Compound; Space group; System; Theory; Remark; Result
CCHCO(ads) → CHC(ads) + CO(ads) on Rh(111); -; -; rev-vdW-DF2; -; "length of the breaking C-C bond at the TS 2.02 Å; magnitude of the imaginary frequency at the transition state in the rigid-slab approximation 533 cm⁻¹; net QTAIM charge on the adsorbate in the transition state -0.49 e; ΔE_ZPE‡ for the forward reaction -0.08 eV"
the reaction Ru(C2H5)Cl(CO)3* + H* → RuCl(CO)3* + C2H6* on Ru(0001); -; -; harmonic transition-state theory on r2SCAN+rVV10//rev-vdW-DF2; the same calculation in rev-vdW-DF2 missed its lab check on barriers; base-10 logarithm of the per-site reverse rate constant in s⁻¹ at 300 °C and unit coverages -2.1
B-substituted wurtzite GaN (4.17% cation-site substitution); -; (0001) film with εxx = εyy = -2% in the film plane, one Ga₄₆B₂N₄₈ SQS supercell, all dipoles reversed together via the layered hexagonal structure; HSE06 on r2SCAN+rVV10 geometries; -; calculated bandgap energy (at the transition state) 3.5 eV
gaseous FeI2(CO)4⁻; -; anion of: tetracarbonyldiiodoiron; ωB97M-V//ωB97X-D3(BJ); -; ground-state spin multiplicity (2S + 1) 2
Ge(100)-p(2×2) + 0.8 O/nm², adsorbed on the bare buckled-dimer surface; -; lateral cell area of 1.28 nm²; HSE06//r2SCAN+rVV10; "a rebuilt layer, which a real surface needn't reach; r2SCAN+rVV10 missed its lab check on level shifts"; vacuum potential energy step change from the unmodified surface, relative to the deep-slab potential 0.06 eV
zinc- and zirconium-codoped wurtzite GaN, with 16.7% and 16.7% of cation sites occupied, respectively; -; (0001) film, 0% biaxial strain, one Ga₃₂Zn₈Zr₈N₄₈ SQS; r2SCAN+rVV10; -; "N effective coordination number 3.9; mean bond length around N 1.982 Å"
gas-phase dissociation Mo(O2CH)2⁺ → Mo(O2CH) + O2CH⁺ (rearranged); -; -; ωB97M-V//ωB97X-D3(BJ); not checked against measurements; D(0 K) 5.01 eV
bond scission of adsorbed Ti(C₆H₆)₂ that gives Ti(C₆H₆)* and C₆H₆* on Si-terminated C54-type TiSi₂(111); -; -; r2SCAN+rVV10//rev-vdW-DF2; this method puts whole depositions too far uphill; energy of reaction with all species adsorbed separately -1.47 eV
H-covered Si(001)-(2×1) whose reaction site has one Ge atom directly underneath; -; "reaction Ge2H6(g) + H* → GeH3* + GeH4(g) (exchange with a surface group; the molecule's Ge atom gives one of its own H atoms to the leaving group, and takes the surface's) at a surface Si atom, 2.36 nm² slab cell"; ωB97M-V//r2SCAN+rVV10 with a CCSD(T) cluster correction; "not checked against measurements; the saddle covers only part of the step"; "activation energy from the adsorbed state 1.79 eV; ΔETS with reactants at infinite separation as reference 1.31 eV; activation energy of the reverse reaction starting from the adsorbed products 1.66 eV; overall reaction barrier, maximum energy rise from any state to a subsequent state, including product desorption 1.79 eV"
gas-phase reaction GaCl2(NHEt) → GaHCl2 + HN=CHMe; -; -; PBE0-D3(BJ); -; "absolute wavenumber of the transition state's imaginary normal mode 740 cm⁻¹; internuclear distance of the partially broken C-H bond in the activated complex 1.652 Å; internuclear distance of the partially broken Ga-N bond in the activated complex 1.965 Å; TS Ga-H bond distance (bond being made) 1.696 Å"
amorphous 3:1:2 indium-gallium-zinc oxide; -; "Zn atom (bonded to 4 O; 3.92 Å from the defect) at an O vacancy (charge +2; the missing O was bonded to 2 In and 2 Zn; nearest metals Zn at 2.1 Å, In at 2.4 Å, In at 2.5 Å, Zn at 2.5 Å and In at 3.2 Å)"; HSE06 on r2SCAN geometries; "such values missed their lab check; a learned potential made the glass"; nuclear quadrupole coupling constant C_Q of ⁶⁷Zn 23.9 MHz
acetylacetone (enol) adsorbed on bare α-quartz SiO2(0001), closed by siloxane bridges; -; molecular adsorption, coverage 0.70 nm⁻²; CCSD(T)-corrected RPA+rSE//r2SCAN+rVV10; not checked against measurements; adsorbate binding energy Eb (more negative = stronger binding) -0.44 eV
SiMe3Cl adsorbed on hydroxylated monoclinic ZrO2(-111), with 4.5 bridging OH per nm²; -; molecular adsorption, coverage 0.75 nm⁻²; RPBE-D3//r2SCAN+rVV10; "not checked against measurements; at best metastable, as a reacted form is lower in r2SCAN+rVV10"; adsorbate binding energy Eb (more negative = stronger binding) -0.59 eV
reaction LaCl₃(AsH₃)(g) + e⁻ → LaCl₃(g) + AsH₃⁺(g) + 2e⁻; -; -; B2GP-PLYP-D3(BJ)//ωB97X-D3(BJ); not checked against measurements; minimum energy thermochemically required for the reaction at 0 K 10.40 eV
the sublimation Ga2Br6(s) → Ga2Br6(g); -; molecular crystal, space group P21/c, 2 formula units per primitive cell; PBE0-D4//rev-vdW-DF2; the same calculation in rev-vdW-DF2 missed its lab check on differences between like compounds; "static sublimation energy without vibrational contributions 121.1 kJ mol⁻¹; enthalpy change on sublimation at 298 K 116.2 kJ mol⁻¹; ΔE_disp (D4 part of the static sublimation energy) 130.5 kJ mol⁻¹"
glassy InGaZnO₄; -; In atom (bonded to 6 O at 2.05 to 2.34 Å), quenched structure 5, no defects; r2SCAN with semicore states; "such values missed their lab check, which had only other elements; a learned potential made the glass; the sign means little, as η is near 1"; ¹¹⁵In quadrupole coupling C_Q (eQV_zz/h) -295 MHz
bixbyite In₂O₃; -; nitrogen interstitial defect; DD-RSH-CAM; "a lower state may be missing; the host's gap may be too wide; this method missed its lab check"; "(+2/+3) defect level above the top of the valence band 1.73 eV; (+2/+3) defect level below the bottom of the conduction band 1.94 eV"
gaseous SbHEt; -; name: ethylhydridoantimony; ωB97M-V//ωB97X-D3(BJ); not checked against measurements; adiabatic electron affinity EA_ad 1.13 eV
Ag_6 supported on Si(100)(2×1)-H, two H per dimer (one on each dimer atom); -; -; r2SCAN+rVV10; "this method missed its lab check; reactions weren't searched for, so a lower one may exist"; energy of the surface-bond-breaking configuration relative to the lowest-energy intact configuration -0.63 eV
gallium nitride GaN; -; defect pair of iron at the gallium position and a vacancy on the gallium sublattice, charge -3, spin 5/2, about C1 symmetry, nucleus: Ga with 4 N at 1.92 to 1.96 Å, 3.2 Å from the atom with the most spin, the higher in isotropic coupling's size of 2 such; r2SCAN on HSE06 geometries; -; "CQ(⁶⁹Ga) -8.85 MHz; atomic spin population (Voronoi partitioning) 0.011 electrons"
CH₃CCH on the silicon-terminated PtSi(011) surface, Miller index referred to axes b < a < c; -; -; rev-vdW-DF2; -; "ΔE_ZPE upon adsorption 0.08 eV; total net Bader charge summed over the adsorbate atoms -1.18 e; work function change upon adsorption at one adsorbate per 1.58 nm² -0.43 eV; largest harmonic frequency of the adsorbed species 3007 cm⁻¹"
Al replacing Ga, with added F, close to the interface of the a-SiO₂/a-InGaZnO₄ heterostructure, model no. 2; -; d_int = 4.1 Å (in a-InGaZnO₄, from interface #1); HSE; "one site in one model; not checked against measurements"; detachment energy of fluorine as a free atom, with the charge state staying at 0 1.48 eV
hafnium zirconium oxide HfZrO₄; Pc; tungsten at the hafnium position, total magnetic moment 3 μB for q = -1 and 2 μB for q = -2; DD-r2SCAN + one-dimensional multiphonon theory with HSE06 coupling; "one charge is never the lowest (negative U); from an extrapolated curve; such values missed their lab check badly, and real capture can be far faster"; σn (direct multiphonon, 300 K, q = -1) 1.6e-16 cm²
the gas-phase reaction Hf(SiMe3)(OMe)3 → Hf(OMe)3 + SiMe3; -; -; CCSD(T)//PBE0-D3(BJ); not checked against measurements; ΔH_diss(298 K) of the bond 266.8 kJ mol⁻¹